MnFe2 in Fmmm, +3% shear strain between [001] and [100] by PBE => density of states within about 0.2 eV of the Fermi level 1.169 states/eV per atom, mean Fermi velocity 2.958 10⁵ m/s, spin polarisation near the Fermi level 48.79 %, largest spin moment on one atom 2.148 μB, energy relative to the unstrained cell 4.446 meV/atom, shear stress 4.173 GPa
Zr2TaMoC4 in C2/m, -1.5% biaxial strain in the (100) plane by RPBE => density of states within about 0.2 eV of the Fermi level 0.328 states/eV per atom
FeCo in R-3m by LDA (VWN) => density of states within about 0.2 eV of the Fermi level 1.800 states/eV per atom, mean Fermi velocity 2.504 10⁵ m/s, spin polarisation near the Fermi level 15.86 %, largest spin moment on one atom 1.797 μB; vs lab value: Fe0.5Co0.5 (alloy): ordered moment = 2.9 μB (for Fe, neutron diffraction)
CuGaF4 in Cmmm by PW91 (remark: doubtful) => density of states within about 0.2 eV of the Fermi level 0.240 states/eV per atom
InBNSb in R3m by PBE => density of states within about 0.2 eV of the Fermi level 0.137 states/eV per atom
Ga2SSe2 in P3m1, at 3 GPa by revPBE+D3(BJ) => density of states within about 0.2 eV of the Fermi level 0.247 states/eV per atom
MoVN2 in P4/mmm, at 2.5 GPa by PBE+SOC => density of states within about 0.2 eV of the Fermi level 0.753 states/eV per atom
LaAg in Pm-3m by WC => density of states within about 0.2 eV of the Fermi level 1.059 states/eV per atom, mean Fermi velocity 4.700 10⁵ m/s